transition-state theory on PBEsol predicts that a single C adatom on Al(100) (remark: the same calculation in r2SCAN+rVV10 missed its lab check on barriers; the prefactor is assumed, and may be tenfold off) has a rate per path of hopping in the easiest direction (25 °C) of 0.96 s⁻¹, a rate per path of hopping in the easiest direction (100 °C) of 450 s⁻¹, a rate per path of hopping in the easiest direction (250 °C) of 540000 s⁻¹ and a rate per path of hopping in the easiest direction (400 °C) of 3e+07 s⁻¹. transition-state theory on r2SCAN+rVV10 gives a single Ir adatom on monolayer MoTe2 (remark: this method missed its lab check on barriers; the prefactor is assumed, and may be tenfold off) a rate per path of hopping in the easiest direction (25 °C) of 1.5e-07 s⁻¹, a rate per path of hopping in the easiest direction (100 °C) of 0.0017 s⁻¹, a rate per path of hopping in the easiest direction (250 °C) of 73 s⁻¹ and a rate per path of hopping in the easiest direction (400 °C) of 29000 s⁻¹. transition-state theory on PBEsol predicts that a H monomer on Pd(111) (remark: the same calculation in r2SCAN+rVV10 missed its lab check on barriers) has a rate per path of hopping in the easiest direction (25 °C) of 1.9e+10 s⁻¹, a rate per path of hopping in the easiest direction (100 °C) of 7.1e+10 s⁻¹ and a rate per path of hopping in the easiest direction (250 °C) of 3.4e+11 s⁻¹. transition-state theory on r2SCAN+rVV10 gives a lone W adatom on two epitaxial Pt monolayers strained to the in-plane lattice of the underlying Ir(111) (remark: not checked against measurements; the added element's arrangement is assumed; only a scale, as the barrier is under 3 kT) a rate per path of hopping in the easiest direction (400 °C) of 2.3e+11 s⁻¹. transition-state theory on PBEsol predicts that a Nb monomer on Ru(10-10) (remark: the same calculation in r2SCAN+rVV10 missed its lab check on barriers; the search for paths was incomplete) has a rate per path of hopping in the easiest direction (25 °C) of 3.4e+08 s⁻¹, a rate per path of hopping in the easiest direction (100 °C) of 2.3e+09 s⁻¹, a rate per path of hopping in the easiest direction (250 °C) of 2.1e+10 s⁻¹ and a rate per path of hopping in the easiest direction (400 °C) of 7.1e+10 s⁻¹. transition-state theory on PBEsol with r2SCAN+rVV10's prefactor gives a single Co adatom on Mo(110) with 0.25 ML Zn substituted into the top layer (remark: not checked against measurements; the added element's arrangement is assumed) a rate per path of hopping in the easiest direction (25 °C) of 0.0012 s⁻¹, a rate per path of hopping in the easiest direction (100 °C) of 1.4 s⁻¹, a rate per path of hopping in the easiest direction (250 °C) of 4600 s⁻¹ and a rate per path of hopping in the easiest direction (400 °C) of 400000 s⁻¹. transition-state theory on PBEsol with r2SCAN+rVV10's prefactor gives one W adatom on the Au(111) surface biaxially compressed by 3% (remark: not checked against measurements; the adatom is metastable, as it's lower once it enters or rearranges the surface) a rate per path of hopping in the easiest direction (25 °C) of 4.9e+10 s⁻¹. transition-state theory on r2SCAN+rVV10 with PBEsol's prefactor predicts that a Ta monomer on Rh(110) (remark: this method missed its lab check on barriers; the adatom is metastable, as it's lower once it enters or rearranges the surface; the slab's magnetism may be an artefact) has a rate per path of hopping in the easiest direction (25 °C) of 1.8e+07 s⁻¹, a rate per path of hopping in the easiest direction (100 °C) of 1.8e+08 s⁻¹, a rate per path of hopping in the easiest direction (250 °C) of 2.4e+09 s⁻¹ and a rate per path of hopping in the easiest direction (400 °C) of 1e+10 s⁻¹. transition-state theory on r2SCAN+rVV10 predicts that a single Mo adatom on Ag(111) under 3% of biaxial compression (remark: not checked against measurements; only a scale, as the barrier is under 3 kT) has a rate per path of hopping in the easiest direction (25 °C) of 4.5e+11 s⁻¹, a rate per path of hopping in the easiest direction (100 °C) of 5.4e+11 s⁻¹, a rate per path of hopping in the easiest direction (250 °C) of 6.6e+11 s⁻¹ and a rate per path of hopping in the easiest direction (400 °C) of 7.4e+11 s⁻¹. transition-state theory on r2SCAN+rVV10 predicts that a Pt monomer on Zn(0001) (remark: this method missed its lab check on barriers; the adatom is metastable, as it's lower once it enters or rearranges the surface; the prefactor is assumed, and may be tenfold off; only a scale, as the barrier is under 3 kT) has a rate per path of hopping in the easiest direction (25 °C) of 3.3e+12 s⁻¹, a rate per path of hopping in the easiest direction (100 °C) of 4.7e+12 s⁻¹, a rate per path of hopping in the easiest direction (250 °C) of 7.6e+12 s⁻¹ and a rate per path of hopping in the easiest direction (400 °C) of 1.1e+13 s⁻¹. transition-state theory on PBEsol with r2SCAN+rVV10's prefactor gives a single Na atom adsorbed on monolayer 1T-PtSe2 (remark: the same calculation in r2SCAN+rVV10 missed its lab check on barriers; only a scale, as the barrier is under 3 kT) a rate per path of hopping in the easiest direction (250 °C) of 2.9e+11 s⁻¹ and a rate per path of hopping in the easiest direction (400 °C) of 4.6e+11 s⁻¹. transition-state theory on RPBE with r2SCAN+rVV10's prefactor gives a single Bi adatom on Os(0001) (remark: the same calculation in r2SCAN+rVV10 missed its lab check on barriers; only a scale, as the barrier is under 3 kT) a rate per path of hopping in the easiest direction (250 °C) of 6e+10 s⁻¹ and a rate per path of hopping in the easiest direction (400 °C) of 1.2e+11 s⁻¹. transition-state theory on r2SCAN+rVV10 predicts that a lone Co adatom on two epitaxial Nb monolayers strained to the in-plane lattice of the underlying Ta(110) (remark: not checked against measurements; functionals disagree on its spin; the added element's arrangement is assumed) has a rate per path of hopping in the easiest direction (25 °C) of 8.1e+06 s⁻¹, a rate per path of hopping in the easiest direction (100 °C) of 9.5e+07 s⁻¹, a rate per path of hopping in the easiest direction (250 °C) of 1.6e+09 s⁻¹ and a rate per path of hopping in the easiest direction (400 °C) of 7.6e+09 s⁻¹. transition-state theory on RPBE with r2SCAN+rVV10's prefactor predicts that one Ta adatom on the Pt(111) surface biaxially compressed by 1.5% (remark: not checked against measurements) has a rate per path of hopping in the easiest direction (25 °C) of 8.8e+09 s⁻¹, a rate per path of hopping in the easiest direction (100 °C) of 2.9e+10 s⁻¹ and a rate per path of hopping in the easiest direction (250 °C) of 1.1e+11 s⁻¹.